Calculated properties

compound & space group & system & method & remark & result \\
\hline
ZrO₂ in the monoclinic P21/c structure, Al content 6.25% of cation sites, oxygen-vacancy content 1.56% compensating and 1.56% uncompensated, per oxygen site & - & fully relaxed Zr₃₀Al₂O₆₂ supercell, one special quasi-random structure & DFT-HSE06 & not checked against measurements & calculated bandgap energy (counting any defect levels) 1.9 eV \\
the aqueous cleavage of the Ge-Ge bond of GeH2(GeH3)-GeH3 (a cluster model of germanium) by NH2O⁻ & - & 3 further explicit waters, etchant at 1 mol/L, direct path with no adduct & LC-ωPBE-D3(BJ)/SMD//B3LYP-D4 & this method missed its lab check; the change with temperature is unreliable; ωB97M-V's barriers for Ge and SiGe are far above those from measured etch rates & log10 of the pseudo-first-order Eyring rate constant per bond in s⁻¹ at 80 °C and 1 mol/L etchant -7.4 \\
atomic Cl on the Cu(110) surface & - & 1.8 Cl atoms/nm², most stable site & rev-vdW-DF2 & this method missed its lab check on pure metals & adsorption energy (Cl taken from gaseous HCl minus ½ H2, negative if exothermic) -1.33 eV \\
Rh2 Si1 & Pnma & Rhᵢ & DFT-PBEsol & the same calculation in r2SCAN missed its lab check on diffusion in compounds & migration barrier along the a axis 0.53 eV; Qa (E_f + Em), stoichiometric crystal at 300 °C 4.85 eV; activation energy for migration along [010] 0.31 eV; activation energy for diffusion along b (formation + migration), stoichiometric crystal at 300 °C 4.63 eV; migration barrier along c 0.58 eV; activation energy for diffusion along c (formation + migration), stoichiometric crystal at 300 °C 4.90 eV \\
gas-phase reaction AlH2(CF3) → AlH(CF3) + H & - & - & PBE0-D3(BJ) & not checked against measurements & enthalpy of bond dissociation at 298 K 332.3 kJ/mol; ΔS of reaction at T = 298 K and p = 1 bar 110 J/(mol K) \\
bare W(110) & - & reaction Hf(OiPr)4 → Hf(OiPr)3* + OiPr* (Hf(OiPr)4 = tetraisopropoxohafnium) at a full inhibitor layer of acetylacetone (enol) (bound by Hacac → C5H7O2* + ½ H2; 2.7 per nm²), less one molecule per cell,, 1.48 nm² cell & rev-vdW-DF2//r2SCAN+rVV10 & not checked against measurements; a higher saddle may lie on the way; from a constrained structure, not a true saddle & ETS relative to the separated reactants -0.77 eV; ΔE‡ (from the adsorbed state) 0.17 eV; ΔETS, inhibited minus uninhibited surface, each at its best site 2.13 eV \\
atomic H adsorbed on Si(111), with one CH3 on each top Si atom & - & surface coverage 0.87 /nm² & RPBE-D3//r2SCAN+rVV10 & not checked against measurements; the gap nearly closes, so it's sensitive to the cell and method; at best metastable, as a reacted form is lower in r2SCAN+rVV10; a bond of the surface opens & adsorption energy E_ads (negative = exothermic) -0.40 eV; energy of adsorption from half an isolated H₂ molecule 1.88 eV \\
bare CoSi2(111), ending in a Si-Co-Si trilayer & - & C atom (bonded to 2 H, N and C; one of 4 alike) of intact adsorbed Hf(NEtMe)4, coverage 0.91 per nm² & r2SCAN ΔSCF on r2SCAN+rVV10 geometries & not checked against measurements; the hole is probably overscreened in this small cell; a charge-transfer final state, so the main line may lie higher & core-level C 1s binding-energy shift (relative to C bonded to 2 H, N and C in gaseous Hf(NEtMe)4, after adding the adsorbate-free surface's work function) 0.71 eV; final-state (screening) part of the C 1s shift (relative to C bonded to 2 H, N and C in gaseous Hf(NEtMe)4, after adding the adsorbate-free surface's work function) -1.31 eV \\